DFT results

The N–Ga complex (N_{Ge}–Ga_{Ge}) in germanium-I (trigonal C_3v center with net charge 0, cell parameters taken from experiment) was studied in DFT-r2SCAN, where its average N–Ge bond length (3 bonds of the defect N, 64-site supercell, single k-point) equals 2.098 Å and its net spin magnetic moment equals 0 μ_B.